Pb_In (site 2 of 2) in ordered In0.75Al0.25As (R-3m, #166) (1 in 12) was studied in DFT-PBEsol, where its ΔE_sub equals 0.35 eV.
Ti_Hf (3-fold site) in ordered Hf2Se0.5S0.5 (P-6m2, #187) (1 in 16) was studied in r2SCAN+SOC, where its ΔE_sub equals 0.26 eV.
As substituting for Se (site 1 of 2) in Cu2HgSnSSe3 (Cm) (1 in 12) was studied in DFT-HSE06 (remark: doubtful: it includes the strain energy of another functional's geometry), where its ΔE_sub equals 1.30 eV.
Si substituting for In (8-fold site) in Ca3Zn8In3 (C2/m) (1 in 6) was studied in DFT-r2SCAN, where its ΔE_sub equals 0.54 eV.
Zr substituting for Nb in PtNb2Te6 (C2/m) (1 in 10) was studied in r2SCAN+rVV10, where its ΔE_sub equals -1.09 eV.
Within DFT-r2SCAN, Cd_Zn in ordered Mg0.2Hg0.4Zn0.4Se (I-4m2, #119) (1 in 10) is found to have a ΔE_sub of 0.11 eV.
Within DFT-r2SCAN, Ag_In (8-fold site) in IrIn3 (P4_2/mnm, #136) (1 in 24) is found to have a ΔE_sub of 0.04 eV.
Zr_In in wolframite-type indium vanadate (1 in 4) was studied in r2SCAN+rVV10, where its ΔE_sub equals -5.39 eV.
Au_Hf (4-fold site) in Hf3Si2 (P4/mbm, #127) (1 in 24) was studied in DFT-HSE06, where its ΔE_sub equals 0.99 eV.
Within DFT-PBEsol, P_N (site 3 of 3) in Ga2NAs (Pm, #6) (1 in 6) (remark: doubtful: this method may have relaxed the cell to another structure than the given one) is found to have a ΔE_sub of -0.61 eV.
Co_Ni in Ca4NiO6 (R-3c, #167) (1 in 4) was studied in DFT-PBEsol, where its ΔE_sub equals -0.39 eV.
Within DFT-r2SCAN, In_Tl in TlCuPSe3 (P2_1/c, #14) (1 in 8) is found to have a ΔE_sub of 0.40 eV.
Within DFT-HSE06, Pt_Rh in Hf3Rh2In3 (P-62m, #189) (1 in 6) is found to have a ΔE_sub of -0.29 eV.
Br_Se (site 1 of 3) in ordered NbWS2.5Se1.5 (P1, #1) (1 in 6) was studied in optB88-vdW (remark: doubtful: it includes the strain energy of another functional's geometry), where its ΔE_sub equals 0.52 eV.
Within DFT-r2SCAN, Br_Se in ScAuSnS2Se (Cmcm, #63) (1 in 6) (remark: doubtful) is found to have a ΔE_sub of 0.12 eV.
Within r2SCAN+D3(BJ), In_Sn (site 1 of 2) in ordered Sn0.2Ge0.8 (Cm, #8) (1 in 6) (remark: doubtful: it includes the strain energy of another functional's geometry) is found to have a ΔE_sub of 0.29 eV.
Ta_Zr in ordered Hf1.5Zr0.5BiP (P3m1, #156) (1 in 4) was studied in r2SCAN+SOC (remark: doubtful: it includes the strain energy of another functional's geometry), where its ΔE_sub equals 1.83 eV.
Cu_Mg (site 2 of 2) in Mg2CdZn3Te6 (P1, #1) (1 in 4) was studied in DFT-PBEsol, where its ΔE_sub equals 2.06 eV.
Ge_C (next to 3 Hf and 3 V) in Hf2VC3 (P-3m1, #164) (1 in 12) was studied in DFT-PBEsol, where its ΔE_sub equals 1.97 eV.
Se_Cl (4-fold site) in ordered Rb0.5Li0.5Cl (Cmcm, #63) (1 in 24) was studied in DFT-HSE06, where its ΔE_sub equals 3.04 eV.
Pb substituting for Ag in Mg13Ag2 (P-1) (1 in 6) was studied in DFT (LDA) (remark: doubtful: it includes the strain energy of another functional's geometry), where its ΔE_sub equals 0.55 eV.
Sb_Al in chalcopyrite copper aluminum disulfide (1 in 8) was studied in vdW-DF-cx (remark: doubtful: it includes the strain energy of another functional's geometry), where its ΔE_sub equals 3.57 eV.
Within DFT-r2SCAN, Bi substituting for As in CuAsTe3 (P21) (1 in 8) is found to have a ΔE_sub of -0.70 eV.
Fe_Ni (site 2 of 6) in Ni6Au2Cu2In5 (P3m1, #156) (1 in 18) was studied in DFT-r2SCAN, where its ΔE_sub equals 0.60 eV.
Within PET-OMAD-S+D3(BJ) (machine-learned potential), Pd substituting for Zn in chalcopyrite ZnSnAs2 (I-42d) (1 in 8) is found to have a ΔE_sub of 0.82 eV.
Pd_Ir in D019 MoIr3 (1 in 18) was studied in r2SCAN+rVV10, where its ΔE_sub equals 0.80 eV.
K_Cs in Cs2AgAuTe2 (P-6m2, #187) (1 in 8) was studied in DFT-r2SCAN, where its ΔE_sub equals 0.20 eV.
Ni_Nb in A15 niobium-germanium (1 in 24) was studied in DFT-PBEsol, where its ΔE_sub equals -0.04 eV.
Mo_Pt in L12 Pt3Ag (1 in 24) was studied in optB88-vdW (remark: doubtful: it includes the strain energy of another functional's geometry), where its ΔE_sub equals -0.29 eV.
Li_Ni in ScMnNi4 (F-43m, #216) (1 in 16) was studied in DFT-HSE06, where its ΔE_sub equals 0.78 eV.
Within HSE06+D3(BJ), P_Se (next to 3 Mo) in NbMoS3Se (Cm, #8) (1 in 6) is found to have a ΔE_sub of 1.47 eV.
Ta_Hf (site 2 of 2) in TiHf2NbO8 (Pmm2, #25) (1 in 4) was studied in DFT-PBEsol (remark: doubtful), where its ΔE_sub equals 2.27 eV.